Li$_2$PdAl (space group #216), r2SCAN structure / PBEsol + Boltzmann transport with a constant relaxation time (remark: the same calculation in r2SCAN missed its lab check on Hall coefficients for a constant mean free path; the mean Hall coefficient's sign depends on the scattering that is assumed) / ordinary weak-field Hall coefficient at 295 K (negative if electron-like): 0.489 ×10⁻¹⁰ m³/C
Li$_2$Pd (space group #191), r2SCAN structure / r²SCAN + Boltzmann transport with a constant relaxation time (remark: this method missed its lab check on Hall coefficients for a constant mean free path; the lattice has imaginary phonons at 295 K in one or more functionals; so anisotropic that a polycrystal's value can lie far from the mean) / ordinary weak-field Hall coefficient at 295 K (negative if electron-like) (field along a): -0.994 ×10⁻¹⁰ m³/C / ordinary weak-field Hall coefficient at 295 K (negative if electron-like) (field along c): -0.447 ×10⁻¹⁰ m³/C / ordinary weak-field Hall coefficient at 295 K (negative if electron-like) (averaged over directions): -0.812 ×10⁻¹⁰ m³/C
Rh$_2$Ge (space group #62), r2SCAN structure, axes b < a < c / r²SCAN + SOC + Boltzmann transport with a constant relaxation time (remark: the same calculation in r2SCAN missed its lab check on Hall coefficients for a constant mean free path) / ordinary weak-field Hall coefficient at 295 K (negative if electron-like) (field along a): 1.94 ×10⁻¹⁰ m³/C / ordinary weak-field Hall coefficient at 295 K (negative if electron-like) (field along b): -1.51 ×10⁻¹⁰ m³/C / ordinary weak-field Hall coefficient at 295 K (negative if electron-like) (field along c): -4.47 ×10⁻¹⁰ m³/C / ordinary weak-field Hall coefficient at 295 K (negative if electron-like) (averaged over directions): -1.35 ×10⁻¹⁰ m³/C
Chevrel-phase YMo$_6$Se$_8$, r2SCAN structure / PBEsol + Boltzmann transport with a constant mean free path (remark: the same calculation in r2SCAN missed its lab check; the mean Hall coefficient's sign depends on the scattering that is assumed; so anisotropic that a polycrystal's value can lie far from the mean) / ordinary weak-field Hall coefficient at 295 K (negative if electron-like) (field along a): 8.81 ×10⁻¹⁰ m³/C / ordinary weak-field Hall coefficient at 295 K (negative if electron-like) (field along c): -6.15 ×10⁻¹⁰ m³/C / ordinary weak-field Hall coefficient at 295 K (negative if electron-like) (averaged over directions): 3.82 ×10⁻¹⁰ m³/C
Ca$_3$Pb (space group #221), r2SCAN structure / PBEsol + Boltzmann transport with a constant mean free path (remark: the same calculation in r2SCAN missed its lab check; it has a gap, or nearly one, in some functional, so may be no metal; the lattice has imaginary phonons at 295 K in one or more functionals) / ordinary weak-field Hall coefficient at 295 K (negative if electron-like): 25.9 ×10⁻¹⁰ m³/C
Heusler Pd2ZrAl (space group Fm-3m), r2SCAN structure / HSE06 + Boltzmann transport with a constant relaxation time (remark: the same calculation in r2SCAN missed its lab check on Hall coefficients for a constant mean free path; the lattice has imaginary phonons at 295 K in one or more functionals) / ordinary weak-field Hall coefficient at 295 K (negative if electron-like): 0.364 ×10⁻¹⁰ m³/C
Ta2CrB2 (space group P4/mbm), r2SCAN structure / LAK + Boltzmann transport with a constant relaxation time (remark: the same calculation in r2SCAN missed its lab check on Hall coefficients for a constant mean free path; a component's sign depends on the scattering that is assumed) / ordinary weak-field Hall coefficient at 295 K (negative if electron-like) (field along a): -16.5 ×10⁻¹⁰ m³/C / ordinary weak-field Hall coefficient at 295 K (negative if electron-like) (field along c): -27.2 ×10⁻¹⁰ m³/C / ordinary weak-field Hall coefficient at 295 K (negative if electron-like) (averaged over directions): -20.1 ×10⁻¹⁰ m³/C
LaPd$_2$Ga (space group #62), r2SCAN structure, axes c < b < a / r²SCAN + SOC + Boltzmann transport with a constant mean free path (remark: the same calculation in r2SCAN missed its lab check; a component's sign depends on the scattering that is assumed) / ordinary weak-field Hall coefficient at 295 K (negative if electron-like) (field along a): 5.80 ×10⁻¹⁰ m³/C / ordinary weak-field Hall coefficient at 295 K (negative if electron-like) (field along b): -1.25 ×10⁻¹⁰ m³/C / ordinary weak-field Hall coefficient at 295 K (negative if electron-like) (field along c): 0.722 ×10⁻¹⁰ m³/C / ordinary weak-field Hall coefficient at 295 K (negative if electron-like) (averaged over directions): 1.76 ×10⁻¹⁰ m³/C
Ta6S (space group P-1), r2SCAN structure, axes a < c < b / r²SCAN + Boltzmann transport with a constant relaxation time (remark: this method missed its lab check on Hall coefficients for a constant mean free path; the mean Hall coefficient's sign depends on the scattering that is assumed) / ordinary weak-field Hall coefficient at 295 K (negative if electron-like) (averaged over directions): -5.11 ×10⁻¹⁰ m³/C
YGa6 (space group P4/nbm), r2SCAN structure / LAK + Boltzmann transport with a constant relaxation time (remark: the same calculation in r2SCAN missed its lab check on Hall coefficients for a constant mean free path; so anisotropic that a polycrystal's value can lie far from the mean) / ordinary weak-field Hall coefficient at 295 K (negative if electron-like) (field along a): -3.47 ×10⁻¹⁰ m³/C / ordinary weak-field Hall coefficient at 295 K (negative if electron-like) (field along c): 0.244 ×10⁻¹⁰ m³/C / ordinary weak-field Hall coefficient at 295 K (negative if electron-like) (averaged over directions): -2.23 ×10⁻¹⁰ m³/C
strontium subnitride (space group #166), r2SCAN structure / r²SCAN + Boltzmann transport with a constant relaxation time (remark: this method missed its lab check on Hall coefficients for a constant mean free path; without dispersion, so weakly bound layers or chains may lie too far apart; so anisotropic that a polycrystal's value can lie far from the mean) / ordinary weak-field Hall coefficient at 295 K (negative if electron-like) (field along a): -8.41 ×10⁻¹⁰ m³/C / ordinary weak-field Hall coefficient at 295 K (negative if electron-like) (field along c): -5.87 ×10⁻¹⁰ m³/C / ordinary weak-field Hall coefficient at 295 K (negative if electron-like) (averaged over directions): -7.56 ×10⁻¹⁰ m³/C
CaPd$_2$Ge$_2$ (space group #139), r2SCAN structure / r²SCAN + Boltzmann transport with a constant mean free path (remark: this method missed its lab check; the bands' parts of the mean Hall coefficient nearly cancel, so unequal scattering could change even its sign) / ordinary weak-field Hall coefficient at 295 K (negative if electron-like) (field along a): 0.446 ×10⁻¹⁰ m³/C / ordinary weak-field Hall coefficient at 295 K (negative if electron-like) (field along c): 0.887 ×10⁻¹⁰ m³/C / ordinary weak-field Hall coefficient at 295 K (negative if electron-like) (averaged over directions): 0.593 ×10⁻¹⁰ m³/C
CaPd$_5$ (space group #191), r2SCAN structure / HSE06 + Boltzmann transport with a constant mean free path (remark: the same calculation in r2SCAN missed its lab check; the mean Hall coefficient's sign depends on the scattering that is assumed) / ordinary weak-field Hall coefficient at 295 K (negative if electron-like) (field along a): 0.109 ×10⁻¹⁰ m³/C / ordinary weak-field Hall coefficient at 295 K (negative if electron-like) (field along c): 1.21 ×10⁻¹⁰ m³/C / ordinary weak-field Hall coefficient at 295 K (negative if electron-like) (averaged over directions): 0.475 ×10⁻¹⁰ m³/C
β-MoB (space group Cmcm), r2SCAN structure, axes c < a < b / r²SCAN + Boltzmann transport with a constant relaxation time (remark: this method missed its lab check on Hall coefficients for a constant mean free path) / ordinary weak-field Hall coefficient at 295 K (negative if electron-like) (field along a): -0.845 ×10⁻¹⁰ m³/C / ordinary weak-field Hall coefficient at 295 K (negative if electron-like) (field along b): -0.874 ×10⁻¹⁰ m³/C / ordinary weak-field Hall coefficient at 295 K (negative if electron-like) (field along c): -1.94 ×10⁻¹⁰ m³/C / ordinary weak-field Hall coefficient at 295 K (negative if electron-like) (averaged over directions): -1.22 ×10⁻¹⁰ m³/C
LuNi$_2$Al$_3$ (space group #191), r2SCAN structure / PBEsol + Boltzmann transport with a constant relaxation time (remark: the same calculation in r2SCAN missed its lab check on Hall coefficients for a constant mean free path; the mean Hall coefficient's sign depends on the scattering that is assumed) / ordinary weak-field Hall coefficient at 295 K (negative if electron-like) (field along a): 3.15 ×10⁻¹⁰ m³/C / ordinary weak-field Hall coefficient at 295 K (negative if electron-like) (field along c): -1.55 ×10⁻¹⁰ m³/C / ordinary weak-field Hall coefficient at 295 K (negative if electron-like) (averaged over directions): 1.59 ×10⁻¹⁰ m³/C
Ti2Ni-type Hf$_2$Rh, r2SCAN structure / r²SCAN + Boltzmann transport with a constant relaxation time (remark: this method missed its lab check on Hall coefficients for a constant mean free path; the mean Hall coefficient's sign depends on the scattering that is assumed; may not be converged) / ordinary weak-field Hall coefficient at 295 K (negative if electron-like): 0.599 ×10⁻¹⁰ m³/C
Ti$_2$CdC (space group #194), r2SCAN structure / PBEsol + Boltzmann transport with a constant relaxation time (remark: the same calculation in r2SCAN missed its lab check on Hall coefficients for a constant mean free path; a component's sign depends on the scattering that is assumed; so anisotropic that a polycrystal's value can lie far from the mean) / ordinary weak-field Hall coefficient at 295 K (negative if electron-like) (field along a): 5.31 ×10⁻¹⁰ m³/C / ordinary weak-field Hall coefficient at 295 K (negative if electron-like) (field along c): 0.080 ×10⁻¹⁰ m³/C / ordinary weak-field Hall coefficient at 295 K (negative if electron-like) (averaged over directions): 3.56 ×10⁻¹⁰ m³/C
platinum(II,IV) oxide (space group #223), r2SCAN structure / PBEsol + Boltzmann transport with a constant mean free path (remark: the same calculation in r2SCAN missed its lab check) / ordinary weak-field Hall coefficient at 295 K (negative if electron-like): 0.891 ×10⁻¹⁰ m³/C
LaPt$_2$Ge$_2$ (space group #129), r2SCAN structure / LAK + Boltzmann transport with a constant mean free path (remark: the same calculation in r2SCAN missed its lab check; so anisotropic that a polycrystal's value can lie far from the mean) / ordinary weak-field Hall coefficient at 295 K (negative if electron-like) (field along a): 1.30 ×10⁻¹⁰ m³/C / ordinary weak-field Hall coefficient at 295 K (negative if electron-like) (field along c): -0.482 ×10⁻¹⁰ m³/C / ordinary weak-field Hall coefficient at 295 K (negative if electron-like) (averaged over directions): 0.707 ×10⁻¹⁰ m³/C
rock-salt YAs (space group Fm-3m), r2SCAN structure / r²SCAN + Boltzmann transport with a constant mean free path (remark: this method missed its lab check; the mean Hall coefficient's sign depends on the scattering that is assumed; the bands' parts of the mean Hall coefficient nearly cancel, so unequal scattering could change even its sign) / ordinary weak-field Hall coefficient at 295 K (negative if electron-like): -16.8 ×10⁻¹⁰ m³/C
pyrite copper ditelluride, r2SCAN structure / r²SCAN + Boltzmann transport with a constant mean free path (remark: this method missed its lab check; the bands' parts of the mean Hall coefficient nearly cancel, so unequal scattering could change even its sign) / ordinary weak-field Hall coefficient at 295 K (negative if electron-like): 1.09 ×10⁻¹⁰ m³/C
thallium metal (space group #225), r2SCAN structure / LAK + Boltzmann transport with a constant relaxation time (remark: the same calculation in r2SCAN missed its lab check on Hall coefficients for a constant mean free path; the lattice has imaginary phonons at 295 K in one or more functionals) / ordinary weak-field Hall coefficient at 295 K (negative if electron-like): 0.036 ×10⁻¹⁰ m³/C
Pt$_3$Ga (space group #140), r2SCAN structure / r²SCAN + SOC + Boltzmann transport with a constant mean free path (remark: the same calculation in r2SCAN missed its lab check; the lattice has imaginary phonons at 295 K in one or more functionals; the mean Hall coefficient's sign depends on the scattering that is assumed) / ordinary weak-field Hall coefficient at 295 K (negative if electron-like) (field along a): -1.24 ×10⁻¹⁰ m³/C / ordinary weak-field Hall coefficient at 295 K (negative if electron-like) (field along c): 0.996 ×10⁻¹⁰ m³/C / ordinary weak-field Hall coefficient at 295 K (negative if electron-like) (averaged over directions): -0.494 ×10⁻¹⁰ m³/C
Lu5Ir3 (space group P63/mcm), r2SCAN structure / HSE06 + Boltzmann transport with a constant mean free path (remark: the same calculation in r2SCAN missed its lab check; the mean Hall coefficient's sign depends on the scattering that is assumed; may not be converged) / ordinary weak-field Hall coefficient at 295 K (negative if electron-like) (field along a): -7.19 ×10⁻¹⁰ m³/C / ordinary weak-field Hall coefficient at 295 K (negative if electron-like) (field along c): 3.65 ×10⁻¹⁰ m³/C / ordinary weak-field Hall coefficient at 295 K (negative if electron-like) (averaged over directions): -3.58 ×10⁻¹⁰ m³/C